Calculated properties

When Co2NdP2 (space group I4/mmm) is calculated with DFT (r2SCAN), the interband ε2 averaged over 800–2500 nm is 26.